glassy ZrSiO4, one He atom, at one cell's lowest site, centred 2.53 Å from the nearest atom of the undisturbed glass, closest contact He to O 2.56 Å
functional: PBE0-D3(BJ) on r2SCAN+rVV10 geometries
remark: not checked against measurements; a learned potential made the glass
solution energy (from the free gas, negative if bound): 0.03 eV

titanium(III) nitride (TiN) in Fm-3m, no. 225, platinum atom occupying a nitrogen lattice site
functional: RPBE on r2SCAN geometries
remark: not checked against measurements
solution energy (against bulk Pt and N2): 6.06 eV

ZrN in Fm-3m, Cu on Zr's site, rich limits set by the pure elements or spontaneous vacancies, ignoring other compounds
functional: optB86b-vdW on r2SCAN geometries
remark: not checked against measurements
solution energy (Zr-rich, Cu from bulk Cu): 3.89 eV
solution energy (N-rich, Cu from bulk Cu): 1.07 eV

amorphous SiOCN (hydrogen content 11 at.%, cell composition Si40O40N18C10H14), one N2 molecule, at one cell's lowest site, centred 2.97 Å from the nearest atom of the undisturbed glass, closest contact N to H 2.47 Å
functional: rev-vdW-DF2 on r2SCAN+rVV10 geometries
remark: not checked against measurements; the glass is a bond-switching model; for the intact gas, which may also react with the glass
solution energy (from the free gas, negative if bound): -0.29 eV